Simulation summary

We ran r²SCAN+rVV10 on H2O adsorbed on a full inhibitor layer of 1-hexyne (bound by BuCCH → C6H9* + ½ H2; 6.1 per nm²) on clean Cu(111) surface (1.48 nm² cell) (remark: includes a rearrangement of the surface) and found that its dipole moment change per cell upon adsorption (positive end outward = positive) is -0.15 e Å, its adsorption-induced work function change is 0.19 eV, its ΔZPE for adsorption is 0.08 eV and its entropy change on adsorption (harmonic approximation, 250 °C, 1 bar) is -135 J/(mol K). When the reaction C5H13O2Si* + H2O → C5H14O3Si + H* at a full inhibitor layer of trimethoxy(propyl)silane (bound by Si(nPr)(OMe)3 + H* → SiC5H13O2* + CH4O; 1.8 per nm²) on TiN(111) ending in a complete oxygen layer at the would-be nitrogen sites, with every third O atom bonded to H (1.62 nm² cell, gas at 10 Pa) is calculated with transition-state theory on r²SCAN+rVV10 (remark: this method missed its lab check on layers' densities and losses; other bonds change too; with estimated vibrations), the log10 A (s⁻¹), reaction from the adsorbed state, 250 °C is 11.7 and the log10 of the first-order rate constant for reaction of the adsorbed species, in s⁻¹, at 250 °C is -13.1.